First-principles data

magnesium indium sulfide (P4_122)
functional: DFT-r2SCAN
field gradient Vzz (Mg): -0.061 ×10²¹ V/m²
field gradient's asymmetry (Mg): 0.11
quadrupole coupling size (Mg): 0.295 MHz
highest NQR line (Mg): 0.088 MHz